Computed values

- B<sub>2</sub>Al<sub>2</sub>N<sub>3</sub>As [Pmm2]: DFT (LDA) D(E) averaged from about 0.2 eV below to about 0.2 eV above E<sub>F</sub> 0.176 states/eV per atom
- half-Heusler ZrNiGe [F-43m], +1.5% biaxial strain in the (001) plane: hybrid DFT (HSE06) V/N 17.0 Å³ per atom
- lithium lanthanum aluminum oxide (Li<sub>2</sub>LaAlO<sub>4</sub>) [I-42m]: DFT (LDA) enthalpy of formation -3.12 eV/atom
- intermetallic WNi<sub>2</sub>Cu [P4/mmm]: DFT (r2SCAN) resistivity ρ at 300 K 9.4 μΩ·cm